Formula & Space group & System & Method & Remark & Calculated E_g [eV] & expt. \\
\hline
Al2Te3 & R-3m & - & HSE06 & - & 0.00 & Al2Te3 (phase not stated): band gap 2.4 eV \\
Al2Ru3W & P4/mmm & +2% biaxial strain in the (100) plane & HISS & - & 0.00 & - \\
Al2PSb & R3m & at 4 GPa & HSE06 & - & 0.74 & - \\
Ni2TiZr & Amm2 & on the lattice of ScZrNi2 & HSEsol+SOC & - & 0.00 & - \\
As2Ga6InP5 & R3m & - & DD-PBE0 & - & 0.96 & - \\
AsMg2PSr & P3m1 & - & r2SCAN & - & 1.72 & - \\
AuNi2Zn & Cmmm & - & HSE06 & - & 0.00 & - \\
AgAuS2 & C2/m & - & HSE06+D3(BJ) & doubtful & 0.60 & - \\